First-principles data

Experiment gives LaO(OH) (monoclinic, P21/m) a density of 5360 kg/m³. With r²SCAN+rVV10, we obtain for LaO(OH) (space group P63mc) a mass density of 5.80 g/cm^3, an energy above the convex hull of competing phases of 122 meV atom⁻¹ and a cohesive energy of 5.76 eV per atom. Calculations on Hf₅RhGe₃ (space group P6₃/mcm, no. 193) with r²SCAN yield a mass density of 12.15 g/cm^3, an energy above the convex hull of competing phases of 145 meV atom⁻¹, a cohesive energy of 6.09 eV per atom and a D(E_F) of 0.56 per eV per atom. With r²SCAN, we obtain for NdZn₂Al₂ (space group I4/mmm, no. 139) a mass density of 5.76 g/cm^3, an energy above the convex hull of competing phases of -49 meV atom⁻¹ and a D(E_F) of 0.27 per eV per atom. When YAl3(BO3)4 (R32) is measured, the density is 3.72 g/cm³ (huntite type, single crystal). With GGA-PBE, we obtain for YAB (YAl3(BO3)4) (space group R32) a mass density of 3.64 g/cm^3, an energy above the convex hull of competing phases of 1 meV atom⁻¹ and a cohesive energy of 6.66 eV per atom.